Calculated properties

Ca2Mg2SeS3 in Amm2 by DD-r2SCANH -> theoretical bandgap 4.49 eV
Al5 Ga1 N4 P2 in P3m1 by r2SCAN+D4 -> theoretical bandgap 0.00 eV
Ir3 Mo1 in P6_3/mmc, +1.5% biaxial strain parallel to (0001), zero out-of-plane strain by HSE06 -> theoretical bandgap 0.00 eV
AgInSSe in Cc by HSE06 -> theoretical bandgap 1.23 eV
Ga1 I1 O6 Si1 in P312 by HLE17 -> theoretical bandgap 1.96 eV
Hf2BSe MAX phase, lattice parameters set to Hf2CSe values by LDA -> theoretical bandgap 0.00 eV
Ge1 Mg2 Se4 in I-42m by DD-r2SCANH -> theoretical bandgap 3.69 eV [experiment: Ge1 Mg2 Se4 (orthorhombic, Pnma): band gap 2.02 eV (single crystal)]
MgPb2SnSe4 in C2/m, at 1 GPa by HSE06 -> theoretical bandgap 0.67 eV
C1 Mg1 Sc1 Y2 in P4/mmm by HSE06 -> theoretical bandgap 0.00 eV
C1 Ge1 Si2 in P-4m2 by HSE06 -> theoretical bandgap 0.00 eV
Pb2CdSnSe4 in R3m, -0.8% uniaxial strain along [0001] by GGA-PBEsol (remark: doubtful: the gap is so narrow that the bands may be crossed or inverted) -> theoretical bandgap 0.11 eV
Al2 Ga1 In2 P5 in I-4m2, shear strain of +2.25% between the [110] and [001] directions by HSE06 -> theoretical bandgap 2.15 eV